Computed values

With DFT (r2SCAN), we obtain for cobalt diffusion via vacancies in IrAl (#221) (substituting for Ir, as a complex with a vacant Ir site) (remark: not checked against measurements; the ideal crystal is unstable in this method; may not be converged with the cell's size) a solute-vacancy binding energy (positive if they attract) of -0.24 eV.
With RPBE on r2SCAN geometries, we obtain for cobalt diffusion via vacancies in rhodium silicide (#62) (Si-substitutional, in a pair with V_Si, axes chosen so that c > a > b) (remark: not checked against measurements) a solute-vacancy binding energy (positive if they attract) of 0.16 eV.
Calculations on palladium diffusion via vacancies in Ni2Al3 (#164) (substituting for Al, as a complex with a vacant Al site) with DFT (r2SCAN) (remark: not checked against measurements; the host rearranges differently round the pair and the lone vacancy; in the lowest pair an atom of Ni has filled the Al vacancy and left its own site empty) yield a solute-vacancy binding energy (positive if they attract) of 0.32 eV.
Calculations on Y migration by the vacancy mechanism in PtAl2 (Fm-3m) (on Al's site, paired with a vacancy of Al) with DFT (r2SCAN) (remark: not checked against measurements; may not be converged with the cell's size) yield a solute-vacancy binding energy (positive if they attract) of 0.71 eV.
Calculations on tin diffusion via vacancies in OsAl (#221) (substituting for Os, as a complex with a vacant Os site) with optB86b-vdW on r2SCAN geometries (remark: not checked against measurements) yield a solute-vacancy binding energy (positive if they attract) of 0.23 eV.
With RPBE on r2SCAN geometries, we obtain for cadmium diffusion via vacancies in nickel monosilicide (#62) (Si-substitutional, in a pair with V_Si, axes chosen so that c > a > b) (remark: not checked against measurements) a solute-vacancy binding energy (positive if they attract) of 0.05 eV.
With RPBE on r2SCAN geometries, we obtain for titanium diffusion via vacancies in molybdenum phosphide (#187) (substituting for Mo, as a complex with a vacant Mo site) (remark: not checked against measurements; a structure wasn't relaxed in its final electronic state) a solute-vacancy binding energy (positive if they attract) of 0.01 eV.
With RPBE on r2SCAN geometries, we obtain for zinc diffusion via vacancies in Ti2AlC (#194) (substituting for Al, as a complex with a vacant Al site) (remark: not checked against measurements) a solute-vacancy binding energy (positive if they attract) of 0.07 eV.
Calculations on aluminum diffusion via vacancies in trinickel silicide (#221) (substituting for Ni, as a complex with a vacant Ni site) with DFT (r2SCAN) (remark: not checked against measurements) yield a solute-vacancy binding energy (positive if they attract) of 0.10 eV.
With optB86b-vdW on r2SCAN geometries, we obtain for magnesium diffusion via vacancies in hafnium diboride (#191) (substituting for Hf, as a complex with a vacant Hf site) (remark: not checked against measurements; may not be converged with the cell's size) a solute-vacancy binding energy (positive if they attract) of -0.34 eV.
With DFT (r2SCAN), we obtain for germanium diffusion via vacancies in dimolybdenum carbide (#60) (Mo-site substitution plus Mo vacancy, a < c < b cell convention) (remark: not checked against measurements) a solute-vacancy binding energy (positive if they attract) of 1.25 eV.
Calculations on vanadium diffusion via vacancies in purple gold (#225) (substituting for Al, as a complex with a vacant Al site) with RPBE on r2SCAN geometries (remark: not checked against measurements) yield a solute-vacancy binding energy (positive if they attract) of 0.44 eV.
With RPBE on r2SCAN geometries, we obtain for tin diffusion via vacancies in rhodium aluminide (#221) (starting from an Sn_Rh–V_Rh pair, whose minimum-energy arrangement puts Sn on the Al sublattice) (remark: not checked against measurements; may not be converged with the cell's size; the host rearranges differently round the pair and the lone vacancy) a solute-vacancy binding energy (positive if they attract) of 0.44 eV.
Calculations on iridium diffusion via vacancies in nickel disilicide (#225) (starting from an Ir_Si–V_Si pair, whose minimum-energy arrangement puts Ir on the Ni sublattice) with RPBE on r2SCAN geometries (remark: not checked against measurements; may not be converged with the cell's size; the host rearranges differently round the pair and the lone vacancy) yield a solute-vacancy binding energy (positive if they attract) of 0.11 eV.
With RPBE on r2SCAN geometries, we obtain for iron diffusion via vacancies in titanium monocarbide (#225) (substituting for Ti, as a complex with a vacant Ti site) (remark: not checked against measurements) a solute-vacancy binding energy (positive if they attract) of 0.74 eV.
With PBEsol on r2SCAN geometries, we obtain for tin diffusion via vacancies in titanium monosilicide (#62) (substituting for Si, with an Si vacancy partner, cell setting b < c < a) (remark: not checked against measurements) a solute-vacancy binding energy (positive if they attract) of 0.60 eV.
Calculations on antimony diffusion via vacancies in ScAl (#221) (substituting for Sc, as a complex with a vacant Sc site) with RPBE on r2SCAN geometries (remark: not checked against measurements; may not be converged with the cell's size; the host rearranges differently round the pair and the lone vacancy; in the lowest pair an atom of Al has filled the Sc vacancy and left its own site empty) yield a solute-vacancy binding energy (positive if they attract) of 0.76 eV.
Calculations on zinc diffusion via vacancies in iridium monosilicide (#62) (Si-substitutional, in a pair with V_Si, axes chosen so that c > a > b) with optB86b-vdW on r2SCAN geometries (remark: not checked against measurements) yield a solute-vacancy binding energy (positive if they attract) of 0.19 eV.
With optB86b-vdW on r2SCAN geometries, we obtain for chromium diffusion via vacancies in hafnium monocarbide (#225) (substituting for Hf, as a complex with a vacant Hf site) (remark: not checked against measurements) a solute-vacancy binding energy (positive if they attract) of 1.14 eV.
With DFT (r2SCAN), we obtain for platinum diffusion via vacancies in dinickel silicide (#62) (Ni-substitutional, in a pair with V_Ni, axes chosen so that c > a > b) (remark: not checked against measurements) a solute-vacancy binding energy (positive if they attract) of 0.27 eV.
Calculations on bismuth diffusion via vacancies in Ti2CN (#141) (ordered compound, not a random alloy, X_Ti–V_Ti pair (X = migrating atom)) with PBEsol on r2SCAN geometries (remark: not checked against measurements) yield a solute-vacancy binding energy (positive if they attract) of 0.42 eV.
With PBEsol on r2SCAN geometries, we obtain for manganese diffusion via vacancies in molybdenum disilicide (#139) (substituting for Mo, as a complex with a vacant Mo site) (remark: not checked against measurements; may not be converged with the cell's size) a solute-vacancy binding energy (positive if they attract) of 0.14 eV.
With RPBE on r2SCAN geometries, we obtain for silver diffusion via vacancies in niobium mononitride (#187) (substituting for Nb, as a complex with a vacant Nb site) (remark: not checked against measurements) a solute-vacancy binding energy (positive if they attract) of 0.44 eV.
With optB86b-vdW on r2SCAN geometries, we obtain for Ag migration by the vacancy mechanism in Ti3SiC2 (P63/mmc) (on Si's site, paired with a vacancy of Si) (remark: not checked against measurements) a solute-vacancy binding energy (positive if they attract) of -0.03 eV.